Task: estimate the r²SCAN result for LiBiO₃ (space group R3c, No. 161).
Answer: E_f -1.33 eV per atom

Q: What does r²SCAN give for Heusler Ni2HfAl (space group Fm-3m)?
A: The V/N is 13.8 Å³/atom.